K2NiF4-type Ba2RuO4 [I4/mmm, tetragonal]
functional: r²SCAN
shear modulus: 58 GPa
elastic modulus (E): 149 GPa

Nb2MoBe2C4 [R-3m, rhombohedral]
functional: r²SCAN
shear modulus: 214 GPa
elastic modulus (E): 515 GPa